DFT results

Task: estimate the HSE06 result for a neutral iodine vacancy defect (next to 2 Mg) in Cs₂MgI₄ (I4/mmm, no. 139) (35-atom cell, from the pure elements) (remark: doubtful: it includes the strain energy of another functional's geometry).
Answer: ΔEf 3.3 eV

Q: What does MS-B86bl give for a neutral bismuth vacancy defect (next to 6 S) in Bi₃TeS₂ (P3̄m1, no. 164) (48-atom cell, from the pure elements) (remark: doubtful: it includes the strain energy of another functional's geometry)?
A: The ΔEf is 2.1 eV.

Q: What does HSE06 give for a neutral ytterbium-on-copper antisite in Yb₃Cu₄Si₄ (C2/m, no. 12) (33-atom cell, from the pure elements) (remark: doubtful: it includes the strain energy of another functional's geometry)?
A: The ΔEf is 1.7 eV.

Task: estimate the PBEsol result for the neutral hydrogen interstitial in LiBa₄Ta₃O₁₂ (Im3̄m, no. 229) (40-atom cell, from the pure elements).
Answer: ΔEf 0.9 eV

Task: estimate the vdW-DF result for a neutral magnesium vacancy defect (4-fold site) in Mg₅Zn₂In (Fmmm, no. 69) (32-atom cell, from the pure elements) (remark: doubtful: it includes the strain energy of another functional's geometry).
Answer: ΔEf 0.8 eV

Task: estimate the WC result for a neutral arsenic-on-phosphorus antisite in Al₂PAs (P4̄m2, no. 115) (32-atom cell, from the pure elements) (remark: doubtful: it includes the strain energy of another functional's geometry).
Answer: ΔEf 0.3 eV

Task: estimate the PBEsol result for a neutral lithium vacancy defect in LiZn₂GaO₄ (I4̄2m, no. 121) (32-atom cell, from the pure elements).
Answer: ΔEf 5.0 eV

Q: What does rev-vdW-DF2 give for a neutral native barium interstitial in NaBa₂Ta₃O₉ (P3̄m1, no. 164) (30-atom cell, from the pure elements) (remark: doubtful: it includes the strain energy of another functional's geometry)?
A: The ΔEf is 9.9 eV.

Q: What does HSE06 give for a neutral arsenic vacancy defect in Ga₃AlAs₂Sb₂ (Cmm2, no. 35) (32-atom cell, from the pure elements) (remark: doubtful: it includes the strain energy of another functional's geometry)?
A: The ΔEf is 3.7 eV.

Q: What does rVV10 give for a neutral selenium vacancy defect (site 4 of 4) in Hf₂ZrSnSe₈ (P2/m, no. 10) (24-atom cell, from the pure elements)?
A: The ΔEf is 3.6 eV.

Q: What does SCAN+rVV10 give for a neutral Mn vacancy in Rb2MnCl5Br (I4mm) (36-atom cell, from the pure elements) (remark: doubtful: it includes the strain energy of another functional's geometry)?
A: The ΔEf is 6.2 eV.

Task: estimate the r2SCAN result for a neutral Ni interstitial in TlNiGaF6 (P312) (27-atom cell, from the pure elements).
Answer: ΔEf 3.1 eV

Q: What does r2SCAN give for a neutral native gold interstitial in BaAuIn₃ (I4mm, no. 107) (25-atom cell, from the pure elements)?
A: The ΔEf is 0.7 eV.

Task: estimate the rev-vdW-DF2 result for a neutral gallium vacancy defect in MoNi₉Ga₂ (P4/mmm, no. 123) (48-atom cell, from the pure elements) (remark: doubtful: it includes the strain energy of another functional's geometry).
Answer: ΔEf 2.8 eV

Task: estimate the PBEsol result for a neutral scandium vacancy defect in ScTiIrNi (F4̄3m, no. 216) (32-atom cell, from the pure elements).
Answer: ΔEf 2.9 eV

Task: estimate the MACE-MPA-0 (machine-learned potential) result for a neutral hafnium vacancy defect (site 2 of 3) in Hf₃ZrC₂S₂ (P3m1, no. 156) (32-atom cell, from the pure elements).
Answer: ΔEf 3.3 eV